formula, space group, system, theory, remark, result, lab value
wurtzite BP, P63mc, -1% biaxial strain in the (0001) plane, PBEsol on HSE06 bands+SOC, doubtful, "electron mobility at 300 K (mean over directions) 3619 cm²/(V s); electron mobility at 300 K (in the strained plane, on average) 2895 cm²/(V s); electron mobility at 300 K (normal to the strained plane) 5068 cm²/(V s); hole mobility at 300 K (mean over directions) 2007 cm²/(V s); hole mobility at 300 K (in the strained plane, on average) 2176 cm²/(V s)", "unstrained BP (F-43m): electron mobility = 40 cm²/(V s) (300 K); unstrained BP (sphalerite, F-43m): hole mobility = 70 cm²/(V s) (300 K, low-temperature form)"
wurtzite GaN, -, -1.2% uniaxial strain along [11-20], PBEsol on HSE06 bands+SOC, -, "electron mobility at 300 K (mean over directions) 1757 cm²/(V s); electron mobility at 300 K (along the stress) 1763 cm²/(V s); electron mobility at 300 K (across the stress, on average) 1753 cm²/(V s); hole mobility at 300 K (mean over directions) 110.8 cm²/(V s); hole mobility at 300 K (along the stress) 226.5 cm²/(V s); hole mobility at 300 K (across the stress, on average) 52.91 cm²/(V s)", "unstrained GaN (P63mc): hole mobility = 10 cm²/(V s); unstrained GaN (hexagonal, P63mc): electron mobility = 0.12 m²/(V s) (300 K)"
tetragonal Al2GaBN4, "I-4, No. 82", -1% biaxial strain in the (001) plane, PBEsol on HSE06 bands+SOC, -, "electron mobility at 300 K (mean over directions) 507.0 cm²/(V s); electron mobility at 300 K (in the strained plane, on average) 570.6 cm²/(V s); electron mobility at 300 K (normal to the strained plane) 379.6 cm²/(V s); hole mobility at 300 K (mean over directions) 81.22 cm²/(V s); hole mobility at 300 K (in the strained plane, on average) 82.09 cm²/(V s); hole mobility at 300 K (normal to the strained plane) 79.47 cm²/(V s)", -
Sc2InN3, I4/mmm, -, PBEsol on HSE06 bands+SOC, doubtful, "electron mobility at 300 K (mean over directions) 266.9 cm²/(V s); electron mobility at 300 K (in the basal plane) 400.1 cm²/(V s); electron mobility at 300 K (along c) 0.444 cm²/(V s); electron mobility at 300 K (in the strained plane, on average) 400.1 cm²/(V s); electron mobility at 300 K (normal to the strained plane) 0.444 cm²/(V s); hole mobility at 300 K (mean over directions) 144.7 cm²/(V s)", -
tetragonal ordered In0.25Ga0.25Al0.5N, "P-42m, No. 111", +2% biaxial strain in the (001) plane, PBEsol on HSE06 bands+SOC, -, "electron mobility at 300 K (mean over directions) 1103 cm²/(V s); electron mobility at 300 K (in the strained plane, on average) 1159 cm²/(V s); electron mobility at 300 K (normal to the strained plane) 992.1 cm²/(V s); hole mobility at 300 K (mean over directions) 37.24 cm²/(V s); hole mobility at 300 K (in the strained plane, on average) 36.84 cm²/(V s); hole mobility at 300 K (normal to the strained plane) 38.03 cm²/(V s)", -
monoclinic ordered Sc0.25In0.5Al0.25N, "P2/m, No. 10", -, PBEsol on HSE06 bands+SOC, -, electron mobility at 300 K (mean over directions) 1025 cm²/(V s); hole mobility at 300 K (mean over directions) 131.3 cm²/(V s), -
monoclinic TeS2, "C2, No. 5", at 2 GPa, PBEsol on HSE06 bands+SOC, -, electron mobility at 300 K (mean over directions) 37.24 cm²/(V s); hole mobility at 300 K (mean over directions) 113.9 cm²/(V s), -
hexagonal BeNaP, "P6_3/mmc, No. 194", -, PBEsol on HSE06 bands+SOC, -, electron mobility at 300 K (mean over directions) 48.77 cm²/(V s); electron mobility at 300 K (in the basal plane) 53.34 cm²/(V s); electron mobility at 300 K (along c) 39.62 cm²/(V s); hole mobility at 300 K (mean over directions) 49.36 cm²/(V s); hole mobility at 300 K (in the basal plane) 71.02 cm²/(V s); hole mobility at 300 K (along c) 6.050 cm²/(V s), -
In2SeS, Cm, +1% uniaxial strain along [010], PBEsol on HSE06 bands+SOC, -, "electron mobility at 300 K (mean over directions) 163.2 cm²/(V s); electron mobility at 300 K (along the stress) 123.8 cm²/(V s); electron mobility at 300 K (across the stress, on average) 183.0 cm²/(V s); hole mobility at 300 K (mean over directions) 108.6 cm²/(V s); hole mobility at 300 K (along the stress) 102.1 cm²/(V s); hole mobility at 300 K (across the stress, on average) 111.8 cm²/(V s)", -
Mg2SSe, R-3m, -1% biaxial strain in the (0001) plane, PBEsol on HSE06 bands+SOC, -, "electron mobility at 300 K (mean over directions) 145.5 cm²/(V s); electron mobility at 300 K (in the strained plane, on average) 143.5 cm²/(V s); electron mobility at 300 K (normal to the strained plane) 149.6 cm²/(V s); hole mobility at 300 K (mean over directions) 39.60 cm²/(V s); hole mobility at 300 K (in the strained plane, on average) 56.22 cm²/(V s); hole mobility at 300 K (normal to the strained plane) 6.366 cm²/(V s)", -
orthorhombic ordered YSc0.5In0.5N2, "Pmmm, No. 47", at 2.5 GPa, PBEsol on HSE06 bands+SOC, -, electron mobility at 300 K (mean over directions) 330.7 cm²/(V s), -
trigonal AlBNP, "P3m1, No. 156", -1.5% biaxial strain in the (0001) plane, PBEsol on HSE06 bands+SOC, -, "electron mobility at 300 K (mean over directions) 410.9 cm²/(V s); electron mobility at 300 K (in the strained plane, on average) 342.1 cm²/(V s); electron mobility at 300 K (normal to the strained plane) 548.6 cm²/(V s); hole mobility at 300 K (mean over directions) 211.7 cm²/(V s); hole mobility at 300 K (in the strained plane, on average) 293.5 cm²/(V s); hole mobility at 300 K (normal to the strained plane) 47.93 cm²/(V s)", -